rev-vdW-DF2//r2SCAN+rVV10 predicts that the etch step Cl2(g) → Cl (on a further Ge) + Cl (on the site's own Ge and its neighbour Ge), with the surface's Ge-Ge and Ge-Ge parted (the first reaction of Cl2 near the Ge-Ge back bond of (*Ge)(*GeH)2GeCl) on Ge(110) with one H on each top Ge atom (1.36 nm² cell) (remark: r2SCAN+rVV10 missed its lab check on barriers; another bond may react more easily) has a forward activation barrier starting from the adsorbed reactant of 0.43 eV, an apparent activation barrier relative to the separated reactants of 0.15 eV, an E$_a$,rev of 0.97 eV and an overall barrier height, max(E$_j$ − E$_i$) for state j after state i of 0.43 eV.
rev-vdW-DF2//r2SCAN+rVV10 predicts that the reaction HF(g) → F(surface) + 1/2 H2(g) on C54-TiSi$_2$(001), restructured from the clean surface, after adsorbing 15.3 F per nm² (1.57 nm² cell) (remark: not checked against measurements; a rebuilt layer, which a real surface needn't reach) has a cumulative average reaction energy up to this coverage, starting from zero of -1.43 eV.